First-principles data

amorphous indium zinc oxide with an atomic In:Zn ratio of 1:2, In atom (neighbours O at 2.07, 2.11, 2.12, 2.16 and 2.16 Å; nearest metal Zn at 2.99 Å; 2.58 Å from the defect) at interstitial H (charge +1; as a hydroxyl; nearest metals Zn at 2.5 Å, Zn at 2.6 Å, In at 2.6 Å, In at 2.6 Å and Zn at 2.8 Å) by DFT-r2SCAN (remark: such values missed their lab check, which had only other elements; a learned potential made the glass) -> ¹¹⁵In C_Q 285 MHz, η (EFG) 0.20
clean (100)-oriented TiN surface, H2 adsorbed on a full inhibitor layer of aniline (bound by aniline → C6H6N* + ½ H2; 4.5 per nm²), 1.78 nm² cell by optB88-vdW//r²SCAN+rVV10 (remark: r2SCAN+rVV10 missed its lab check on layers' densities and losses) -> adsorption energy for molecular (undissociated) adsorption, negative if favourable -0.20 eV
bare Si(100), with buckled dimers (p(2×2)) versus methylated amorphous SiO2 (a model of SiOCH), with 2.8 Si-CH3 and 1.4 OH per nm², initial uptake of Si2H6 with no inhibitor, precursor at 10 Pa by transition-state theory on HSE06-D3(BJ)//r²SCAN+rVV10 (no better than guessing on published processes) (remark: r2SCAN+rVV10 missed its lab check on sticking probabilities; first steps on ideal surfaces, not a film's selectivity; one patch of a glass that a learned potential made; the limits are for a further step that takes 1 s or no time; the slab may have a lower form; this approach missed its lab check on selectivity) -> log10 relative uptake rate (bare Si vs. SiOCH, 500 °C, lower limit) 8.8, log10 relative uptake rate (bare Si vs. SiOCH, 600 °C, lower limit) 7.1, log₁₀ of the bare Si to SiOCH uptake-rate ratio at 500 °C (upper limit) 10.2, log₁₀ of the bare Si to SiOCH uptake-rate ratio at 600 °C (upper limit) 9.0
gas-phase DI process e⁻ + ZrF(OH)3 → 2e⁻ + ZrF(OH)2⁺ + OH by ωB97M-V//ωB97X-D3(BJ) (remark: not checked against measurements) -> thermodynamic threshold energy at 0 K 12.23 eV